Computed values

Q: What does DFT-r2SCAN give for the (1 0 1) PrNiBi2 surface (P4/nmm) (spin polarization neglected)?
A: The surface energy γ is 0.67 J m-2.

Q: What does DFT-r2SCAN give for the (0 1 1) CaNi2Al5 surface (Immm) (spin polarization neglected)?
A: The work function is 3.57 eV.